DFT results

At the RPBE on r2SCAN geometries level, interstitially incorporated In in amorphous W50Si20N30 (relaxed from the largest voids, site-averaged) (remark: the same calculation in r2SCAN missed its lab check; a learned potential made the glass; an estimate, as the glass settled further at some sites; the glass settled further at some sites; other atoms move most in some hops; single hops understate the barrier to diffusion) shows a transition-state solution energy for the easiest hop, relative to bulk indium of 3.17 eV.
According to PBEsol on r2SCAN geometries, an extra Na atom in amorphous Ru72B28 (relaxed from the largest voids, mean over sites) (remark: not checked against measurements; a learned potential made the glass; other atoms move most in some hops) has a transition-state solution energy for the easiest hop, relative to bulk sodium of 4.72 eV.
According to PBEsol on r2SCAN geometries, interstitially incorporated Pt in amorphous Cu50Zr50 (relaxed from the largest voids, site-averaged) (remark: not checked against measurements; a learned potential made the glass; other atoms move most in some hops) has a transition-state solution energy for the easiest hop, relative to bulk platinum of -0.75 eV.
At the RPBE on r2SCAN geometries level, interstitially incorporated Sb in amorphous Ta40W35Si25 (relaxed from the largest voids, site-averaged) (remark: the same calculation in r2SCAN missed its lab check; a learned potential made the glass; an estimate, as the glass settled further at some sites; single hops understate the barrier to diffusion) shows a transition-state solution energy for the easiest hop, relative to bulk antimony of 3.60 eV.
According to DFT-r2SCAN, interstitially incorporated Pt in amorphous Ru72B28 (relaxed from the largest voids, site-averaged) (remark: not checked against measurements; a learned potential made the glass; other atoms move most in some hops) has a transition-state solution energy for the easiest hop, relative to bulk platinum of 2.62 eV.